DFT results

## ordered Ge0.25Si0.75 in P-4m2, under an applied pressure of 3 GPa
HSE03 results
computed band gap: 0.73 eV

## LiVSe3 in Cm
PBEsol+DMFT results
computed band gap: 0.67 eV

## Y2S2Te in Immm
HSE06 results
computed band gap: 2.64 eV

## AgBiF4 in I41/amd
HSE12s results
computed band gap: 5.37 eV

## MgPd2Ag in P4/mmm, on the lattice of MgPd2Zn
HSE06 results
computed band gap: 0.00 eV

## SrO2 in Cmcm, +1.5% uniaxial strain parallel to [001]
evGW@r2SCAN results
computed band gap: 6.36 eV

## Al2ZrO5 in Cmcm, +1% biaxial strain parallel to (001)
r2SCAN results
computed band gap: 5.30 eV

## h-BN-type ZnO in P63/mmc
PBEsol results
computed band gap: 0.94 eV
measured: ZnO (hexagonal): band gap = 3.2 eV (300 K, direct)

## Mn2Pd3Cu in P4/mmm
HSE06 results
remark: doubtful: it relaxed to a cell whose proportions differ from the given one's by over 8%
computed band gap: 0.00 eV

## B1 MgSe
SCAN0 results
computed band gap: 3.78 eV
measured: MgSe (zincblende, F-43m): band gap = 4.0 eV

## fergusonite LuNbO4
PBEsol0+SOC results
computed band gap: 5.97 eV

## Rh3Pd3Zn3InGa2 in Cmm2
optPBE-vdW results
computed band gap: 0.00 eV

## Cs2Se in Fm-3m, on the lattice of Cs2S
revM11 results
computed band gap: 5.90 eV

## Ta2NbSi in Ama2, -1% biaxial strain in the (010) plane
HSE03+SOC results
computed band gap: 0.00 eV

## SrIrCuZn in R3m, -1.5% [1-100] uniaxial strain, lateral dimensions fixed
HSE06 results
computed band gap: 0.00 eV

## InAuI2 in C2/m
HSE06 results
computed band gap: 1.26 eV